Calculations on Be5 Cu3 Pd1 Rh1 (space group R3m) with HSE06+D3 yield a calculated electronic band gap of 0.00 eV.

With r²SCAN, we obtain for Hf5 N6 (space group C2/m) a formation energy of -1.89 eV/atom.